diffusion of the pair of substitutional As and a vacancy on Si sites along the (112)[1-10] symmetric tilt grain boundary in C11b MoSi2
functional: r2SCAN
remark: not checked against measurements
segregation energy from the same defect in bulk MoSi2 (negative if bound): -1.89 eV

diffusion of the pair of substitutional Cl and a vacancy on Si sites along the coincidence interface of tetragonal MoSi2(110) with Ta-terminated WC-type TaN(0001), commensurate 4:9 interface supercell, rotated 0.1°, TaN strained 2.8%/2.5%
functional: PBEsol
remark: the same calculation in r2SCAN missed its lab check; an idealized interface
segregation energy from the same defect in bulk MoSi2 (negative if bound): -2.10 eV